Q: What does PBE give for orthorhombic ZrHf3O8 (C222) (remark: doubtful)?
A: The hole mass (harmonic mean over directions) is 1.652 m_e.

Q: What does r2SCAN give for tetragonal Ba2BiTaO6 (I4/m) (+1.2% uniaxial strain along [001])?
A: The energy relative to the unstrained cell is 1.543 meV/atom and the uniaxial stress, positive in tension is 2.565 GPa.